Calculated properties

Task: estimate the rev-vdW-DF2//r2SCAN+rVV10 result for the reaction [C8H17S]* + MoCl5 → Cl* + [C8H17S]MoCl4 at a full inhibitor layer of 1-octanethiol (bound by OctSH + OH* → C8H17S* + H2O; 4.5 per nm²), less one molecule per cell, on a-Al₂O₃ with an OH site density of 7.2 sites/nm² (simulation cell cross-section 1.11 nm²) (remark: not checked against measurements; from a constrained structure, not a true saddle; one patch of a glass that a learned potential made; the slab has a lower form; the true top may be higher).
Answer: ETS relative to the separated reactants -0.54 eV and ΔE‡ (from the adsorbed state) 0.57 eV

Q: What does HSE06 give for diffusion of the As interstitial or interstitialcy along the Σ7 (321)[-111] symmetric tilt grain boundary in diamond-cubic Si (net charge 0 e) (remark: not checked against measurements)?
A: The energy change on moving the defect from bulk silicon to its segregation site (negative if trapped) is -3.46 eV.